DFT results

At the HSE06 hybrid DFT level, CdSnS (space group P3m1) (+1.2% biaxial strain in the (0001) plane) shows a N(E) within ~0.2 eV of EF of 0.266 states/eV per atom and an avg. Fermi velocity vF of 7.745 10⁵ m/s.
At the SCAN level, TiNbGe₂Si₂ (space group C2, monoclinic) (-2.4% uniaxial strain along [010]) shows a N(E) within ~0.2 eV of EF of 0.266 states/eV per atom.
At the DFT (PBEsol) level, AgCuAl₄ (space group C2/m, monoclinic) shows a N(E) within ~0.2 eV of EF of 0.345 states/eV per atom.
At the DFT (PBEsol) level, HfV₃Cd₂C₂ (space group P3m1, trigonal) (remark: doubtful: the average over energy may be far from the value at the Fermi level itself, and can even change the other way) shows a N(E) within ~0.2 eV of EF of 0.669 states/eV per atom.
According to DFT (PBEsol), Ru₄Co (space group Immm, orthorhombic) has a N(E) within ~0.2 eV of EF of 1.100 states/eV per atom.
At the DFT (PBEsol) level, Ba2WAgO6 (space group C2/m) shows a N(E) within ~0.2 eV of EF of 0.237 states/eV per atom.
At the DFT (PBEsol) level, Eu₂CN₂O₂ (space group P3̄m1, trigonal) shows a N(E) within ~0.2 eV of EF of 1.534 states/eV per atom, a spin polarisation in the vicinity of the Fermi level of 100 % and a maximum local spin moment of 6.049 μB.
According to OFR2, C49 TiSi2 (space group Cmcm) has a N(E) within ~0.2 eV of EF of 0.261 states/eV per atom.
At the DFT (PBEsol) level, D019 Ti₃In (space group P6₃/mmc, hexagonal) (+0.5% uniaxial strain along [1-100]) shows a N(E) within ~0.2 eV of EF of 0.992 states/eV per atom, a strain energy of 0.015 meV per atom and a uniaxial stress (+ tensile, − compressive) of 0.640 GPa.
At the r²SCAN+rVV10 level, InB₄N₂Sb₃ (space group R3m, rhombohedral) shows a N(E) within ~0.2 eV of EF of 0.161 states/eV per atom.
At the DFT (PBEsol) level, Nb₂Rh₃ (space group I4/mmm, tetragonal) shows a N(E) within ~0.2 eV of EF of 0.822 states/eV per atom.
According to r2SCAN meta-GGA, Hf₅Fe (space group C2/m, monoclinic) (+1% uniaxial strain along [001]) has a N(E) within ~0.2 eV of EF of 0.965 states/eV per atom.
At the rVV10 level, Mn₂MoS₂Se₄ (space group P3m1, trigonal) shows a N(E) within ~0.2 eV of EF of 0.456 states/eV per atom, a spin polarisation in the vicinity of the Fermi level of 66.97 % and a maximum local spin moment of 1.284 μB.
At the r²SCAN+SOC level, FePd₂Ni (space group P2/m, monoclinic) shows a N(E) within ~0.2 eV of EF of 0.735 states/eV per atom, a maximum local spin moment of 3.274 μB and a max. abs. orbital moment on a single atom of 0.053 μB.
At the DFT-LDA level, Pb₂Se₃ (space group R3̄c, rhombohedral) (-1% biaxial strain in the (0001) plane) shows a N(E) within ~0.2 eV of EF of 0.869 states/eV per atom.
At the DFT-LDA level, HCl (space group Fm3̄m, cubic) (at 1.5 GPa) shows a N(E) within ~0.2 eV of EF of 0.297 states/eV per atom and an avg. Fermi velocity vF of 3.485 10⁵ m/s.
At the DFT (PBEsol) level, Ni₅Si (space group P6̄2m, hexagonal) (+0.75% uniaxial strain along [11-20]) shows a N(E) within ~0.2 eV of EF of 1.244 states/eV per atom, a strain energy of 0.413 meV per atom and a uniaxial stress (+ tensile, − compressive) of 1.695 GPa.
According to optB88-vdW+SOC, NpPt (space group Cmcm, orthorhombic) (+2% biaxial strain in the (001) plane) has a N(E) within ~0.2 eV of EF of 2.771 states/eV per atom, a maximum local spin moment of 3.234 μB and a max. abs. orbital moment on a single atom of 3.250 μB.
At the MS1 level, Ta₅Pd₂ (space group I4/mmm, tetragonal) (+1.2% uniaxial strain along [100]) shows a N(E) within ~0.2 eV of EF of 0.832 states/eV per atom.
At the r2SCAN meta-GGA level, Mg₂RuAl (space group P6₃/mmc, hexagonal) shows a N(E) within ~0.2 eV of EF of 0.476 states/eV per atom.
At the DFT-LDA level, Ni₅MgAs (space group P4/mmm, tetragonal) shows a N(E) within ~0.2 eV of EF of 0.905 states/eV per atom.
At the HSE06 hybrid DFT level, CoNi2Ga (space group P4/mmm) (-3% biaxial strain in the (001) plane) shows a N(E) within ~0.2 eV of EF of 0.385 states/eV per atom, a spin polarisation in the vicinity of the Fermi level of -25.97 %, a maximum local spin moment of 1.989 μB, a strain energy of 11.15 meV per atom and a mean in-plane stress (negative in compression) of -5.101 GPa.
According to r²SCAN+SOC, ordered Mg₀.₅Zn₀.₅Pt₃ (space group Fm3̄m, cubic) (-0.8% biaxial strain in the (111) plane) has a N(E) within ~0.2 eV of EF of 0.855 states/eV per atom, a strain energy of 2.374 meV per atom and a mean in-plane stress (negative in compression) of -3.288 GPa.
At the DFT (PBEsol) level, Pu4SeS3 (space group Pm-3m) shows a N(E) within ~0.2 eV of EF of 3.206 states/eV per atom, a spin polarisation in the vicinity of the Fermi level of 89.39 % and a maximum local spin moment of 4.888 μB.